formula, space group, theory, result
dhcp Co, P63/mmc, DFT (r2SCAN), absorptive part of the interband relative permittivity at 0.5 eV 44; absorptive part of the interband relative permittivity at 0.75 eV 52; absorptive part of the interband relative permittivity at 1 eV 29; absorptive part of the interband relative permittivity at 1.25 eV 32; absorptive part of the interband relative permittivity at 1.5 eV 31; absorptive part of the interband relative permittivity at 2 eV 29
RbNa2MnS4, "I-42m, tetragonal", r2SCAN+rVV10, mean atomic volume 25.6 Å^3/atom